Calculated properties

InB₄Sb₅ (Imm2, No. 44)
functional: PET-OMAD-S (machine-learned potential)
volume: 20 A^3/atom

LaYO₂H₂ (P-4m2, No. 115)
functional: LDA
volume: 13 A^3/atom

Hf₂ZrN (Cmmm, No. 65), -1.2% [010] uniaxial strain
functional: r2SCAN
average DOS within approximately ±0.2 eV of the Fermi level: 0.409 states/eV per atom
average band velocity magnitude at E_F: 4.351 10⁵ m/s
strain energy per atom: 1.797 meV atom⁻¹
uniaxial stress (+ tensile, − compressive): -2.779 GPa

NbMoN (P4/nmm)
functional: PBEsol
remark: without LO-TO splitting
highest phonon wavenumber at q = 0 (without LO–TO splitting): 591 cm⁻¹

ZrTi₂Se₆ (R-3, No. 148), (0001)-plane biaxial strain: +4.5%
functional: r2SCAN+D3(BJ)
lattice parameter a: 6.566 Å
c lattice constant: 17.77 Å
density: 4.962 g/cm³
average nearest-neighbor distance ⟨d_NN⟩: 2.609 Å
distance from selenium to the closest atom in its first coordination shell: 2.597 Å
d_max from Se to its first coordination shell: 2.704 Å

ordered LiScS₀.₅Te₁.₅ (C2, No. 5), fixed Li₂In₂STe₃ cell
functional: HSE06
calculated bandgap energy: 2.4 eV

K₂Li₄BiSb (Pmm2, No. 25)
functional: BLYP
electron effective mass m*: 0.17 m_e

Pt₂B (I4/mcm, No. 140), fixed Co₂B cell
functional: PBEsol
average DOS within approximately ±0.4 eV of the Fermi level: 0.326 states/eV per atom
highest Gamma-point phonon wavenumber of the calculated cell: 727.9 cm⁻¹

Lu3SnC (Pm-3m)
functional: PET-OMat-S (machine-learned potential)
formation energy per atom: -0.7 eV atom⁻¹

TaWS3Se (P3m1)
functional: r2SCAN+rVV10
average DOS within approximately ±0.2 eV of the Fermi level: 0.405 states/eV per atom

AgHg₂GaS₄ (I-42m, No. 121), (001)-plane biaxial strain: -1%
functional: PBEsol
softest optical mode frequency at q = 0 (negative if unstable): 27.32 cm⁻¹

CaAlSiN3 (P21)
functional: MS-B86bl
volume: 12 A^3/atom

Sr₄N₂HI (R-3m, No. 166)
functional: HSE06
softest optical mode frequency at q = 0 (negative if unstable): 40.09 cm⁻¹

ordered In₀.₇₅Ga₀.₂₅As₀.₇₅Sb₀.₂₅ (Pm, No. 6), +0.75% [001] uniaxial strain
functional: HISS+SOC
calculated minimum direct energy gap: 0.188 eV
strain energy per atom: 0.604 meV atom⁻¹
uniaxial stress (+ tensile, − compressive): 0.807 GPa

GeS2 (I-42d), +2.4% biaxial strain in the (110) plane
functional: r2SCAN
remark: without LO-TO splitting
highest phonon wavenumber at q = 0 (without LO–TO splitting): 397 cm⁻¹

La₂LuAlO₆ (R-3, No. 148)
functional: r2SCAN
volume: 13 A^3/atom

VZn (P2₁/m, No. 11)
functional: PBEsol
average distance from the Zn site to its 12 nearest neighbors: 2.663 Å

MgAg₂SiSe₄ (I-4, No. 82)
functional: HISS
Θ_D (elastic): 212.7 K

orthorhombic lanthanum lutetium oxide, (001)-plane biaxial strain: +1%
functional: r2SCAN
d_max from Lu to its first coordination shell: 2.246 Å
lattice strain perpendicular to the (001) planes: -0.854 %

Li₂TlBiO₄ (I-42m, No. 121)
functional: HSE06
elastic constant C44: 21.50 GPa

ordered Cs₀.₅K₁.₅ZnSe₂ (Cm, No. 8)
functional: r2SCAN
formation energy per atom: -1.2 eV atom⁻¹

AlN (Fm-3m)
functional: DSH
calculated bandgap energy: 6.6 eV
measured: AlN (adamantine, P63mc): band gap 6.2 eV (300 K)

LiScSn2O6 (R3)
functional: r2SCAN
volume: 11 A^3/atom

HgBe4STe4 (R3m)
functional: PBEsol
B_0: 58 GPa